Formula; Symmetry; Case; Method; Remark; Result
Al3 Rh4 Ti1; P4/mmm; -; r2SCAN meta-GGA; -; density of states within about 0.2 eV of the Fermi energy 0.498 states/eV per atom
Be1 Cd2 Te5 Zn2; Imm2; -; DFT (PBEsol); -; CBM effective mass 0.10 m₀
beta1-Cu3Al; Fm-3m; +1% biaxial strain in the (111) plane; EAM (force field); -; "strain energy per atom 1.894 meV atom⁻¹; average of the two in-plane principal stresses (tension taken as positive) 2.264 GPa"
In1 Pd9 Sn2; P-3m1; -; revTPSS; doubtful: it includes the strain energy of another functional's geometry; mixing enthalpy with respect to Pm-3m Pd3Sn and Pm-3m Pd3In 0.387 meV atom⁻¹
ordered Mg0.25Zn0.5Cd0.25Te; Pm; -; HSE06 hybrid DFT; -; "calculated density 5.098 g cm⁻³; average nearest-neighbour interatomic distance 2.698 Å; lattice constant a 6.326 Å; lattice parameter b 4.462 Å; unit-cell edge length c 8.977 Å; cell angle beta (conventional cell) 90.03 degrees"
Li2 Sb1 Se2 Te2 Y1; P2/m; -; r2SCAN meta-GGA; -; "one-third of the trace of the high-frequency dielectric tensor 9.495; mean long-wavelength refractive index 3.081"
Ga3AlAsSb3; Pmm2; -; DFT-LDA; -; formation enthalpy -0.17 eV atom⁻¹
ordered Mg0.5Hg0.5Te; P3m1; -; r2SCAN meta-GGA; -; formation enthalpy -0.61 eV atom⁻¹
C1 O1 Zr2; R-3m; at 4 GPa; MACE-MPA-0 (machine-learned potential); -; volume per atom 12.5 A^3/atom
Au3 Cr1; Pm-3m; -; HSE06 hybrid DFT; without LO-TO splitting; top zone-centre optical mode 183 cm⁻¹
Ga1 La1 N1 Y2; P4/mmm; -; DFT (PBEsol); -; "second-order elastic constant C33 182.8 GPa; second-order elastic constant C44 42.67 GPa; orientationally averaged unscreened plasma frequency 3.249 eV; Drude plasma frequency for light polarized in the basal plane 3.205 eV; Drude ħω_p (c-axis component) 3.335 eV; mean ρ_0 × λ over crystal directions 22.07 10⁻¹⁶ Ω m²"
Cu3ScIn2O6; C2/m; -; DFT-LDA; doubtful; hole effective mass (harmonic mean over directions) 2.740 m₀
Ni1 Pt1 Ru2; Cmmm; +1.6% biaxial strain in the (100) plane; MACE-MPA-0 (machine-learned potential); -; volume per atom 14.0 A^3/atom
As2 Bi1 Cd2 Sb1 Sn2; C2; -; r2SCAN meta-GGA; -; "largest normal-mode wavenumber at the simulation cell's Brillouin-zone center 201.7 cm⁻¹; mixing enthalpy with respect to I212121 CdSnAsSb and I212121 CdSnAsBi 0.638 meV atom⁻¹"
InPd; Pm-3m; -; PET-OMAD-S (machine-learned potential); -; "arithmetic mean of the Voigt and Reuss shear moduli 35.70 GPa; E_Hill 97.89 GPa; second-order elastic constant C11 149.7 GPa; second-order elastic constant C12 114.8 GPa; second-order elastic constant C44 57.46 GPa; largest normal-mode wavenumber at the simulation cell's Brillouin-zone center 174.7 cm⁻¹"
O1 Sc6 Sn2; P-3m1; -; MACE-MPA-0 (machine-learned potential); -; "second-order elastic constant C44 43.19 GPa; Hill-averaged Poisson ratio 0.259; longitudinal wave velocity of the polycrystalline aggregate 5.336 km s⁻¹; isotropic aggregate V_S 3.045 km s⁻¹; Debye temperature derived from elastic moduli 370.8 K"
Pt1 Se1 Sr2; R-3m; -; PET-OMat-S+D3(BJ) (machine-learned potential); -; formation enthalpy -1.29 eV atom⁻¹
Co1 In3 Ni2; P4/mmm; -; PBEsol+SOC; -; "density of states within about 0.2 eV of the Fermi energy 0.599 states/eV per atom; largest atomic spin magnetic moment 0.662 μ_B; maximum on-site orbital magnetic moment (absolute value) 0.050 μ_B"
Ag1 Cu1 In2 S4; I-4; -; WC; -; formation enthalpy -0.47 eV atom⁻¹
Ba2 Cu3; R-3m; -; r2SCAN meta-GGA; -; ρ × λ parallel to the c axis 19.58 10⁻¹⁶ Ω m²
As1 B1 Ga1 N1; P-6m2; -0.5% biaxial strain in the (0001) plane; r2SCAN+D3(BJ); -; "lattice constant a 3.259 Å; unit-cell edge length c 6.915 Å; calculated density 4.423 g cm⁻³; average nearest-neighbour interatomic distance 1.882 Å; shortest center-to-vertex distance in the B coordination polyhedron 1.882 Å; longest B–X distance (X = first-shell neighbor) 1.882 Å"
Ag1 Hf2 Pd3; P4mm; +1% uniaxial strain along [001]; DFT (PBEsol); without LO-TO splitting; top zone-centre optical mode 184 cm⁻¹
C1 Ga1 Hf2; R-3m; +0.75% uniaxial strain along [11-20]; HISS; -; volume per atom 16.2 A^3/atom
Bi1 F6 Y1; Fm-3m; -; DD-RSH-CAM; -; calculated direct gap E_g,dir 10.13 eV
ordered Ge0.5SiSn0.5PbC2; P1; +0.5% uniaxial strain along [001]; DFT (PBEsol); without LO-TO splitting; top zone-centre optical mode 728 cm⁻¹
HgZn2S2Te; Imm2; -; DFT (PBEsol); -; volume per atom 23.8 A^3/atom
Au2 Ge2 Sc1 Y1; P3m1; +1.6% biaxial strain in the (0001) plane; rev-vdW-DF2; doubtful: the average over energy may be far from the value at the Fermi level itself, and can even change the other way; density of states within about 0.2 eV of the Fermi energy 0.248 states/eV per atom
F1 O2 Pb1 Sb1; P21/m; -; rVV10; doubtful; hole effective mass (harmonic mean over directions) 1.564 m₀
C1 K1 P1; Cc; -; r2SCAN meta-GGA; -; static relative permittivity 5.8
C4 Si2 Ta1 W1; P3m1; -; r2SCAN meta-GGA; -; density of states within about 0.2 eV of the Fermi energy 0.284 states/eV per atom
ordered SrS0.8Se0.2; C2/m; -; PBE0-1/3; -; calculated direct gap E_g,dir 4.889 eV
Be1 Pb3 S2 Te2; R3m; -; PET-OMat-S (machine-learned potential); -; volume per atom 34.0 A^3/atom